First-principles data

Calculations on Ni2In in Pnma (+0.5% uniaxial strain along [001]) with r2SCAN yield a density of electronic states g(E) within roughly 0.4 eV on either side of the Fermi level of 0.743 states/eV per atom, an energy difference ΔE with respect to the unstrained lattice of 0.152 meV/atom and a uniaxial stress σ (positive in tension) of 0.783 GPa. With r²SCAN+D4, we obtain for As1 Ga6 N3 P2 in Pmm2 a density of electronic states g(E) within roughly 0.4 eV on either side of the Fermi level of 0.057 states/eV per atom.